trigonal Co2IrSn (P3m1) by DFT (r2SCAN) (remark: the magnetic order is undecided) -> largest local moment 2.12 μB, net magnetization 0.74 T, modulus of the electron spin polarization P(EF) 51 %, FM stabilisation energy against the most favourable competing order 0.0 meV per magnetic atom
tetragonal Mn3RuC (P-4m2) by DFT (r2SCAN) -> volume per atom 11.9 A^3/atom
orthorhombic BaCu3O4 (Cmmm) by hybrid DFT (HSE06) -> magnetization M 0.00 Bohr magnetons per atom
monoclinic LiCrTaS3 (Cm) by r2SCAN+rVV10 (remark: the magnetic order is undecided) -> largest local moment 3.10 μB, net magnetization 0.00 T, modulus of the electron spin polarization P(EF) 0.00 %
tetragonal Fe2GaO4 (P41) by r2SCAN+U -> largest local moment 3.97 μB, net magnetization 0.00 T, FM stabilisation energy against the most favourable competing order -2 meV per magnetic atom [experimental value: Fe2GaO4 (spinel, Fd-3m): saturation moment per atom = 0.679 μB (quenched)]
orthorhombic Mg2Si3Te6S2 (Fmm2) by r2SCAN+rVV10 -> volume per atom 34.0 A^3/atom
triclinic Ca3MoO5 (P1) by DFT (r2SCAN) (remark: the magnetic order is undecided) -> magnetization M 0.22 Bohr magnetons per atom
monoclinic Zr3Pd4As4 (Pm) by DFT (r2SCAN) -> theoretical Eg 0.00 eV